Compound; Case; Theory; Remark; Result
elementary step AlH2(N(CH3)3)* → AlH(N(CH3)3)* + H* over the Co(0001) slab; -; r²SCAN+rVV10//rev-vdW-DF2; this method puts whole depositions too far uphill; reaction energy (each species adsorbed separately) -0.10 eV
Br/Si(100)-p(2×2) (bare surface, buckled dimers); coverage 0.85 per nm²; r²SCAN+rVV10; -; "deformation energy of the surface 0.44 eV; interaction energy of the deformed adsorbate and surface -3.99 eV; nonlocal dispersion term of the adsorption energy -0.12 eV; zero-point energy change on adsorption 0.02 eV; highest harmonic wavenumber of the adsorbate 431 cm-1"
HfO2/SiO2 on Si0.75Ge0.25(001) pseudomorphically strained to Si; model's 9 O atoms bonded to two Hf and one Si in the amorphous HfO2 in a stack; PBEsol on HSE06 geometries; "atoms' shifts narrowly missed their lab check; one small model of the interface; the alloy is an ordered stand-in; includes this model's interface dipole"; "mean initial-state O 1s binding-energy shift (relative to the mean line inside the amorphous SiO2 on the channel's upper face) 0.20 eV; lowest initial-state O 1s binding-energy shift (relative to the mean line inside the amorphous SiO2 on the channel's upper face) -0.24 eV; highest initial-state O 1s binding-energy shift (relative to the mean line inside the amorphous SiO2 on the channel's upper face) 0.43 eV"
gaseous AlCl(OH)2; name: chlorodihydroxoaluminium; B2GP-PLYP-D3(BJ)//ωB97X-D3(BJ); not checked against measurements; "vertical ionization energy 12.00 eV; adiabatic ionization energy 11.15 eV; adiabatic electron affinity 0.40 eV; anion vertical detachment energy 1.77 eV"
bare amorphous InGaZnO4; B atom (bonded to 3 F, and to O of the surface) of intact adsorbed BF3, coverage 0.86 per nm²; HSE06 ΔSCF on r²SCAN+rVV10 geometries; "its lab check passed, but had no case like this; one small patch, and a learned potential made the glass"; core-level B 1s binding energy (from the vacuum level of the adsorbate-free surface, calibrated to one measured line) 199.81 eV
CoCp2 adsorbed on a free monolayer of MoS2, with one top S in 16 missing; coverage 0.72 per nm², intact; r²SCAN+rVV10; "not checked against measurements; the gap nearly closes, so it's sensitive to the cell and method"; adsorption energy (negative if bound) -1.21 eV
amorphous Si3N4 with 4.3 NH2 and 4.3 NH per nm²; "tetrakis(dimethylamido)hafnium adsorbed on a full inhibitor layer of butanal (bound by butanal → C4H8O*; 0.9 per nm²), 1.16 nm² cell"; optB88-vdW//r²SCAN+rVV10; "not checked against measurements; one patch of a glass that a learned potential made; the slab has a lower form"; molecular adsorption energy (negative if bound) -1.28 eV
the aqueous reaction H2O2 + GaCl2(PH2)(H2O) → H2O + GaCl2(OPH2)(H2O); undissociated molecules at 1 mol/L in pure water, no explicit solvent; LC-ωPBE-D3(BJ)/SMD//B3LYP-D4; checked against only a few measurements; Gibbs energy of reaction at 25 °C -326.7 kJ/mol
zinc-blende boron arsenide; Sb substituting for B (SbB), charge +1, 1 unpaired electron, no free-carrier scattering; HSE06 (partly with r²SCAN force constants) + T-matrix and Boltzmann transport; "the same calculation in r2SCAN missed its lab check on dopants that give free carriers; leaves out scattering by the defect's spin or reorientation; rough, as it's largely extrapolated to long waves; from a small supercell, whose images affect the defect strongly"; lattice thermal conductivity at 300 K (1e21 defects/cm³) 28.4 W/(m K)
RP-type layered perovskite Sr2TiO4; (001) film at +2% biaxial strain, space group I4/mmm, the ideal Ruddlesden-Popper cell's axes a ≤ b; r²SCAN+rVV10; "this method missed its lab check; functionals disagree on whether it's polar; r2SCAN+rVV10 missed a lab check of how strain shifts anatase's soft mode"; "soft-mode frequency along a 27 cm-1; soft-mode frequency along b 27 cm-1; soft-mode frequency along c 221 cm-1; soft-mode share of the ionic permittivity along a 1; soft-mode share of the ionic permittivity along b 1; soft-mode share of the ionic permittivity along c 0.30"
Zn on free-standing graphene with an N_4 divacancy (N substituting rim carbons); -; r²SCAN+rVV10; this method missed its lab check; "binding energy (at its deepest site, against the free atom, positive if bound) 4.18 eV; energy relative to bulk Zn (at its deepest site) -2.50 eV; energy relative to an adatom on the pristine sheet (at its deepest site) -4.04 eV"
(100) 180° DW in polar Pca21-phase ZrO2; with the tetragonal pattern kept and the polar layers in register, at -1% biaxial strain across the polar axis; HSE06 on r²SCAN+rVV10 geometries; not checked against measurements; "theoretical band gap (of a single domain, on the supercell's k-mesh) 5.52 eV; theoretical band gap (with the walls, on the supercell's k-mesh) 5.47 eV; valence band edge relative to a single domain's 0.03 eV; conduction band edge relative to a single domain's -0.02 eV"